Computed values

crystal & symmetry & system & theory & remark & result \\
\hline
GaPtRh$_{6}$ & C2/m, No. 12 & neutral vacant platinum site (Va$_\text{Pt}$), 32-atom supercell, referenced to the pure elements & r2SCAN+D3(BJ)-ATM & - & defect formation energy 1.75 eV \\
ordered Hf$_{0.6}$Zr$_{0.4}$S$_{1.8}$Te$_{0.2}$ & - & atomically thin sheet & optB88-vdW & doubtful & electron affinity 5.26 eV \\
AgScCaSrTe$_{4}$ & P2/m, No. 10 & - & HSE06 & - & density 5.359 g/cm³; mean distance to the nearest neighbour 3.035 Å; lattice constant a 7.561 Å; lattice constant b 4.409 Å; lattice constant c 7.791 Å; β of the conventional cell 109.3 ° \\
Mg3Pt3Al2 & P63/mcm & neutral Al vacancy, 32-atom cell & r²SCAN & - & mean outward shift of the defect site's first shell of neighbours 0.006 Å; largest shift of a host atom 0.191 Å \\
Al$_{6}$Rh$_{2}$CoRu$_{3}$ & Cmmm, No. 65 & neutral vacant ruthenium site (Va$_\text{Ru}$) (site 2 of 2), supercell size: 36 atoms & optB88-vdW & - & density of states within about 0.4 eV of the Fermi level 0.460 states/eV per atom \\
Ti3Co2Au3 & P-62m & - & PBEsol & - & elastic constant C33 225.6 GPa; elastic constant C44 63.52 GPa; Poisson's ratio (Hill average) 0.328; longitudinal speed of sound in a polycrystal 4.766 km/s; transverse speed of sound in a polycrystal 2.410 km/s; elastic Debye temperature 329.1 K \\
IrP$_{2}$ & P2$_{1}$/c, No. 14 & - & HSE06 & - & mean distance from P to its nearest neighbour 2.207 Å \\
Ag9Cu & P2/m & - & r²SCAN & - & lattice constant a 7.008 Å; lattice constant b 2.896 Å; lattice constant c 8.520 Å; density 10.26 g/cm³; mean distance to the nearest neighbour 2.796 Å; β of the conventional cell 104.5 ° \\
Nb$_{5}$SrO$_{8}$ & P4/m, No. 83 & - & PBEsol+DMFT & - & largest lasting moment of a d shell in the paramagnet 0.068 μB; largest instantaneous moment of a d shell 1.540 μB \\
RhIr$_{2}$Mg$_{6}$ & P$\bar{3}$m1, No. 164 & (10$\bar{1}$0) surface plane, film thickness 7.8 Å & r²SCAN & - & work function 3.76 eV \\
InYb$_{2}$Ge$_{2}$ & P4/mbm, No. 127 & indium-site aluminum (Al$_\text{In}$), substituted fraction x = 1/6 & HSE06 & - & density of states within about 0.4 eV of the Fermi level 0.401 states/eV per atom \\
InPd$_{2}$Hf & - & thin film exposing the (110) face, thickness of about 10 Å, with substitution of the outermost In by Mg & PBEsol & - & calculated band gap 0.00 eV \\